Task: estimate the r2SCAN result for HfIrAuSn in I4̄m2, No. 119.
Answer: mass density 15.66 g/cc, average nearest-neighbor distance 2.887 Å, unit-cell parameter a 4.441 Å, c-axis length 7.380 Å and ⟨d⟩ from the Au site to its 12 NNs 2.971 Å

Q: What does PBEsol give for YNbO₄ in Cmcm, No. 63?
A: The Hill shear modulus is 29.18 GPa, the Young's modulus (Voigt–Reuss–Hill average) is 75.56 GPa, the ν (Hill average) is 0.295, the longitudinal sound speed in the polycrystalline material is 4.866 km/s and the shear sound speed (polycrystalline) is 2.625 km/s.

Task: estimate the r2SCAN+D3(BJ) result for NbTe2Br2 in P-1 (+4.5% biaxial strain in the (001) plane, other dimensions held).
Answer: strain-induced change in total energy 33.94 meV/atom and mean in-plane stress (negative in compression) 3.673 GPa

Q: What does LDA give for La₃YO₄Br₂I₂ in I4mm, No. 107?
A: The directionally averaged hole effective mass (harmonic mean) is 0.667 m₀ and the Y₂O₂BrI–La₂O₂BrI mixing energy (P4mm endmembers as reference) is 5.121 meV/atom.